Crystal	Symmetry	System	Functional	Remark	Surface energy γ [J m-2]
ZrFe3Si2	C2/m	(100) surface	r2SCAN meta-GGA	-	2.04
MoRu8	I4/mmm, no. 139	(301)-oriented surface	r2SCAN meta-GGA	-	2.45
Li7In2	P-3m1	(01-11) surface	r2SCAN meta-GGA	-	0.63
Na2TiGeO5	P4/nmm	(001) surface	r2SCAN meta-GGA	-	0.71
BaAg4Te3	Cmcm, no. 63	(131)-oriented surface	r²SCAN+rVV10	-	0.28
fcc Ir	Fm-3m	(110) surface	r2SCAN meta-GGA	-	3.10
NbFeSb	F-43m	(331) surface, no spin	r2SCAN meta-GGA	may be polar	2.23
SmSnBi	Cmcm, no. 63	(041)-oriented surface	r²SCAN+rVV10	-	0.99
Rb5Sb2As2	C2/m, no. 12	(20-1)-oriented surface	r2SCAN meta-GGA	-	0.23
Sr4Nb3O10	Pbca	(001) surface	r2SCAN meta-GGA	-	0.79
Ag2HgSiTe2Se2	C2	(110) surface	r2SCAN meta-GGA	-	0.21
Na3HgBi	P21/m	(11-1) surface	r²SCAN+rVV10	perhaps lowered by a distortion	0.42
Ca2LaAgF8	I4/mmm	(213) surface	r2SCAN meta-GGA	-	0.58
Sr3As4	Fdd2, no. 43	(101)-oriented surface	r2SCAN meta-GGA	-	0.57
WSi	P213, no. 198	(211)-oriented surface	r2SCAN meta-GGA	-	2.63
arsenic telluride	P21/c, no. 14	(010)-oriented surface	r²SCAN+rVV10	-	0.20